r2SCAN run on (1 0 1)-oriented PtZn4 surface in I4/m finished: surface energy per unit area = 1.22 J m⁻²
r2SCAN run on (0 0 1)-oriented FePd7 surface in I4/mmm finished: surface energy per unit area = 1.70 J m⁻²
r2SCAN run on Hf2ReCu in Fm-3m, (111) surface finished: surface energy per unit area = 2.14 J m⁻²
r2SCAN run on (1 0 0)-oriented HfZrC surface in C2/m finished: surface energy per unit area = 1.72 J m⁻²
r²SCAN+U run on (0 1 1)-oriented BaNd2NiO5 surface in Immm finished: surface energy per unit area = 1.04 J m⁻²
r2SCAN run on (0 0 1)-oriented Cu5Au4Al surface in P-1 finished: surface energy per unit area = 1.22 J m⁻²
r²SCAN+rVV10 run on (0 1 1)-oriented BaSnS3 surface in Pnma, differently terminated finished: surface energy per unit area = 0.63 J m⁻²
r2SCAN run on NiAuSn2 in P-3m1, (11-20) surface, no spin finished: surface energy per unit area = 1.03 J m⁻²
r2SCAN run on (11-20)-oriented La2IrCu3 surface in R-3m finished: surface energy per unit area = 0.88 J m⁻²
r²SCAN+D4 run on (0001)-oriented Bi4SiSe7 surface in P-3m1 finished: surface energy per unit area = 0.13 J m⁻²
PBEsol run on (1 1 1)-oriented Ta3B2 surface in P4/mbm finished: surface energy per unit area = 3.61 J m⁻²
RPBE run on (1 0 0)-oriented In3Sn surface in C2/m finished: surface energy per unit area = 0.22 J m⁻²
r2SCAN run on (2 0 -1)-oriented Zr4Ru2In5 surface in P2/m finished: surface energy per unit area = 1.26 J m⁻²
r²SCAN+rVV10 run on (1 0 0)-oriented BaSrZrNbO6 surface in F-43m finished: surface energy per unit area = 1.39 J m⁻²
r2SCAN run on Ir2NiSi in I4/mcm, (112) surface finished: surface energy per unit area = 2.74 J m⁻²
r2SCAN run on AcCu3 in P63/mmc, (11-20) surface finished: surface energy per unit area = 1.00 J m⁻²